First-principles data

[r²SCAN] Y2Mn2Co15 (space group R-3m, no. 166): calculated density = 7.95 g/cm³, E_coh per atom = 4.61 eV/atom, density of states at the Fermi energy = 0.58 per eV per atom
[PBE] Cs2NbF6 (space group C2/m, no. 12): calculated density = 4.20 g/cm³, energy above the convex hull of competing phases = -29 meV atom⁻¹, E_coh per atom = 4.72 eV/atom
[r²SCAN] CoTc2O8 (space group C2/c, no. 15): calculated density = 3.97 g/cm³, energy above the convex hull of competing phases = 11 meV atom⁻¹, E_coh per atom = 5.08 eV/atom
[r²SCAN] YPdSi (space group P-6m2, no. 187): calculated density = 6.39 g/cm³, energy above the convex hull of competing phases = 46 meV atom⁻¹, E_coh per atom = 5.30 eV/atom, density of states at the Fermi energy = 0.48 per eV per atom
[r²SCAN] Rb2Tl5Mn2F11 (space group Amm2, no. 38): calculated density = 6.59 g/cm³, energy above the convex hull of competing phases = 55 meV atom⁻¹, E_coh per atom = 3.79 eV/atom
[PBE] Yb2PdPb (space group Fm-3m): calculated density = 10.82 g/cm³, energy above the convex hull of competing phases = 69 meV atom⁻¹, E_coh per atom = 3.07 eV/atom, density of states at the Fermi energy = 1.64 per eV per atom
[r²SCAN+rVV10] CsKPd2F6 (space group Fm-3m, no. 225): calculated density = 5.22 g/cm³, energy above the convex hull of competing phases = 4 meV atom⁻¹, E_coh per atom = 3.75 eV/atom
[r²SCAN+rVV10] BaIn2Te4 (space group Cccm): calculated density = 5.51 g/cm³, energy above the convex hull of competing phases = -57 meV atom⁻¹, E_coh per atom = 3.46 eV/atom
[r²SCAN+U] PbV3O6(PO4) (space group Pna21): calculated density = 4.11 g/cm³, energy above the convex hull of competing phases = 28 meV atom⁻¹
[r²SCAN] Hf2Zr2Al3 (space group P6/mmm, no. 191), spin polarisation off: calculated density = 7.61 g/cm³, E_coh per atom = 5.47 eV/atom, density of states at the Fermi energy = 0.37 per eV per atom
[r²SCAN] ScAl2N3 (space group Cmc21): calculated density = 3.39 g/cm³, energy above the convex hull of competing phases = 119 meV atom⁻¹, E_coh per atom = 5.96 eV/atom
[r²SCAN] Zn3MnTe4 (space group R3m, no. 160): calculated density = 5.40 g/cm³, energy above the convex hull of competing phases = 4 meV atom⁻¹, E_coh per atom = 2.66 eV/atom
[r²SCAN] Li17Sr2 (space group P6/mmm, no. 191): calculated density = 1.01 g/cm³, energy above the convex hull of competing phases = 25 meV atom⁻¹, E_coh per atom = 1.58 eV/atom, density of states at the Fermi energy = 0.56 per eV per atom
[PBEsol] IrZnGa (space group Fdd2, no. 43): calculated density = 13.14 g/cm³, density of states at the Fermi energy = 0.10 per eV per atom
[r²SCAN] Ce2AlCrO6 (space group Fm-3m, no. 225): calculated density = 6.82 g/cm³, energy above the convex hull of competing phases = 39 meV atom⁻¹, E_coh per atom = 6.52 eV/atom
[PBE] Sr2CaMoO6 (space group P2_1/c, no. 14): calculated density = 4.79 g/cm³, energy above the convex hull of competing phases = -8 meV atom⁻¹, E_coh per atom = 5.71 eV/atom
[r²SCAN] Ba2RhNbO6 (space group Cmcm, no. 63): calculated density = 7.04 g/cm³, E_coh per atom = 5.94 eV/atom
[r²SCAN] AlMo3Se3 (space group P6_3/m, no. 176): calculated density = 6.20 g/cm³, energy above the convex hull of competing phases = 278 meV atom⁻¹, E_coh per atom = 4.35 eV/atom
[r²SCAN] MoCr2C2 (space group Cmcm, no. 63): calculated density = 7.21 g/cm³, energy above the convex hull of competing phases = 136 meV atom⁻¹, E_coh per atom = 5.50 eV/atom, density of states at the Fermi energy = 0.62 per eV per atom
[PBE] La2Au2Pb (space group P4/mbm, no. 127): calculated density = 10.54 g/cm³, E_coh per atom = 4.31 eV/atom, density of states at the Fermi energy = 0.62 per eV per atom
[r²SCAN+rVV10] Eu3Bi2S6 (space group C2/m): calculated density = 5.90 g/cm³, E_coh per atom = 4.34 eV/atom, density of states at the Fermi energy = 0.14 per eV per atom
[PBE] ErCo2B2 (space group I4/mmm, no. 139): calculated density = 8.83 g/cm³, energy above the convex hull of competing phases = -45 meV atom⁻¹, density of states at the Fermi energy = 0.31 per eV per atom
[r²SCAN+U] MgNi4O5 (space group R-3m): calculated density = 6.14 g/cm³, energy above the convex hull of competing phases = 10 meV atom⁻¹
[r²SCAN] Na2S (space group C2/c): calculated density = 1.89 g/cm³, energy above the convex hull of competing phases = 92 meV atom⁻¹, E_coh per atom = 2.88 eV/atom [experiment: Na2S (Fm-3m): density 1.856 g/cm³ (293 K), cohesive energy 208 kcal/mol (298 K)]